* LaTiSbO$_6$ [P312]: HSE calculated bandgap energy 4.69 eV
* Sr$_6$Ge$_2$O [P2$_1$/c]: HSE calculated bandgap energy 0.66 eV